DFT (PBEsol) predicts that wurtzite-type Al₀.₆₇Sc₀.₃₃N with zinc substituted on 8.33% and hafnium on 8.33% of the cation sites (zero stress, one Al₂₄Sc₁₆Hf₄Zn₄N₄₈ special quasirandom structure (SQS)) has a static dielectric constant in the c-plane, strain-clamped of 10.72 and a c-axis static dielectric constant, strain-clamped of 18.02.
RPBE//rev-vdW-DF2 gives the elementary step MoBr₂* + * → MoBr* + Br* on Mo₃Si(110) with Si termination an activation energy from the adsorbed reactant of 0.22 eV.
HSE06 on r2SCAN+rVV10 geometries predicts that the (101̄0) 180° domain wall in R3c LiNbO₃ (X DW, -1% biaxial strain ⊥ P_s) (remark: not checked against measurements) has a calculated energy band gap (of a single domain, on the supercell's k-mesh) of 5.03 eV, a calculated energy band gap (with the walls, on the supercell's k-mesh) of 4.20 eV, a ΔE_v (relative to single domain) of 0.19 eV and a conduction band edge relative to a single domain's of -0.64 eV.
r2SCAN meta-GGA predicts that an In atom (neighbours O at 2.08, 2.13 and 2.13 Å; nearest metal Zn at 2.78 Å; 2.13 Å from the defect) with the most spin in its sphere at an O vacancy holding one H (charge 0; as H on metal; the missing O was bonded to 2 In and 2 Zn; nearest metals Zn at 2.0 Å, In at 2.1 Å, In at 2.4 Å, Zn at 3.0 Å and Zn at 3.1 Å) in amorphous ternary oxide containing indium and zinc in a mole ratio of 1 to 3 (remark: a learned potential made the glass; this form is never the stable one in HSE06) has a s-like net spin within the atom's PAW radius of 0.139 electrons, a p component of the local spin magnetization in the PAW sphere of 0.097 electrons and an on-site d spin population (PAW sphere) of -0.003 electrons.
PBEsol ΔSCF on HSE06 geometries gives an O atom (bonded to 1 Si at 1.65 Å and 2 Hf at 2.11 to 2.44 Å; 1.5 Å from the defect's centre; 0.3 Å into the monoclinic HfO2 from the interface) at an O vacancy (charge +2; 1.8 Å into the monoclinic HfO2 from the interface) in a stack of m-HfO₂(001) on a-SiO₂ (remark: atoms' shifts narrowly missed their lab check; one small model of the interface; atoms move off their sites) an E_B(O 1s) − mean E_B(O 1s, interior of defect-free monoclinic HfO₂) of 1.57 eV, an initial-state contribution to the O 1s core-level shift relative to the average line inside defect-free monoclinic HfO₂ of 0.93 eV and a final-state component of the O 1s CLS vs. the mean line in the interior of pristine m-HfO₂ of 0.64 eV.
harmonic transition-state theory on rev-vdW-DF2 gives the reaction SiH4* → SiH3* + H* on Mo(110) precovered with 7.1 F per nm² (1.12 nm² cell) (remark: this method missed its lab check on clean surfaces' barriers; the layer rearranges into a higher form than its reference, and a lower one may exist; an adsorbed state may be short-lived; it may split as it lands) a log10 k_fwd (s⁻¹) at 200 °C of 12.8, a log10 k_fwd (s⁻¹) at 300 °C of 12.8 and a log10 k_fwd (s⁻¹) at 400 °C of 12.8.
optB88-vdW//PBE0-D3(BJ) gives the gas-phase reaction cyclo[C(CH2CH3)(SiH3)CHCHCHCH] → cyclo[CH(CH2CH3)CHCHCHCH] + SiH2 (remark: the same calculation in ωB97M-V missed its lab check on main-group barriers) an Eyring activation enthalpy at 298 K (single step) of 243.1 kJ mol⁻¹.
r2SCAN+rVV10 gives magnesium-doped tetragonal HfO₂ (space group P42/nmc) with Mg on 3.12% of its cation sites and compensating vacancies on 1.56% of its O sites (polar-phase (001) in-plane lattice, ε_∥ = +1%, this phase in its lowest-energy epitaxial orientation, single quasirandom Hf₃₁MgO₆₃ supercell) (remark: not checked against measurements; the tetragonal cell is distorted, and is tetragonal only on average) a calculated energy band gap (counting any defect levels) of 4.61 eV.
PBE0-D3(BJ) predicts that the gas-phase reaction GeCl3(hfac) → GeCl3 + hfac (hfac: hexafluoroacetylacetonato) (remark: not checked against measurements) has a bond dissociation enthalpy (BDE) at 298 K of 272.4 kJ mol⁻¹ and a reaction entropy at a temperature of 298 K and a pressure of 1 bar of 206 J/(mol K).
r2SCAN meta-GGA predicts that a Ga atom (bonded to 4 O; to 5 O without the defect; 2.75 Å from the defect) at interstitial H (charge -1; as H on metal; nearest metals In at 1.9 Å, In at 1.9 Å, Ga at 2.7 Å, Ga at 2.8 Å and Ga at 3.3 Å) in amorphous ternary oxide containing indium and gallium in a mole ratio of 1 to 2 (remark: such values missed their lab check; a learned potential made the glass; usually not the lowest form at this charge) has a ⁷¹Ga quadrupole coupling constant (C_Q) of -21.1 MHz and an EFG asymmetry parameter η of 0.21.
DFT (PBEsol) gives Ca₃Rh₈B₆ (#69) (structure optimized with r2SCAN, axes chosen so that c > b > a) a ⟨v_F⟩ of 4.64 ×10⁵ m/s.
DD-PBE0 gives interstitial H in amorphous Ga-Zn oxide (Ga:Zn = 1:5) (150-atom sample no. 5, Fermi level at the conduction band minimum, against ½H2) (remark: a learned potential made the glass; the activation energy is too high, to judge by measurements) an E_f + E_m (lowest formation energy, long-range migration barrier), q = +1 of 1.00 eV.
r2SCAN meta-GGA gives interstitial F in anatase TiO2 (I41/amd) (remark: the spin is unsure; a lower state may be missing) a number of unpaired electrons (q = -1) of 0.0.
HSE06-D3(BJ)//r2SCAN+rVV10 gives the reaction O-H* + Hf(NO3)4 → O-Hf(NO3)3* + HNO3 at a full inhibitor layer of bis(dimethylamino)dimethylsilane (bound by SiMe2(NMe2)2 + H* → SiC4H12N* + C2H7N; 2.1 per nm²) on amorphous SiO₂ with 4.1 OH/nm² (1.45 nm² periodic slab model) (remark: not checked against measurements; from a constrained structure, not a true saddle; one patch of a glass that a learned potential made; the slab has a lower form) a transition-state energy relative to the separated reactants of 0.47 eV, an activation barrier from the adsorbed state of 0.99 eV and a change in transition-state energy on inhibition, inhibited minus uninhibited, most favourable site on each surface of 0.82 eV.
RPBE//rev-vdW-DF2 predicts that the reaction HiPr-amd* → iPr-amd* + H* on Co/Si-terminated CoSi2(110) (HiPr-amd: N,N'-diisopropylacetamidine, iPr-amd: N,N'-diisopropylacetamidinate) (remark: not checked against measurements) has a ΔE of reaction with adsorbates at infinite separation of -0.36 eV.
B3LYP-D4/C-PCM with no outer waters predicts that the aqueous [Ce(C₂H₅NO₂)(OH)(H₂O)₅]³⁺ ion (distorted dodecahedral, singlet, ligand bound by 2 carboxyl O, protonated at amine N; ligand, in any protonation state: glycinate) has a r(O–H) for the most positive H of 0.971 Å, a vibrational ZPE of 560.4 kJ mol⁻¹ and a CN_Ce of 8.